DFT results

compound; symmetry; method; elastic stiffness constant C13 [GPa]; elastic stiffness constant C33 [GPa]; elastic stiffness constant C44 [GPa]; VRH Poisson's ratio; longitudinal sound velocity vl (polycrystalline) [km s⁻¹]; transverse wave speed cT in a polycrystalline solid [km s⁻¹]
RbPbP; P63mc; GGA-PBEsol; 14.27; 34.96; 13.80; 0.252; 2.822; 1.624
PtPdZnGa; P4mm; r²SCAN; 155.8; 207.0; 62.52; 0.366; 4.413; 2.029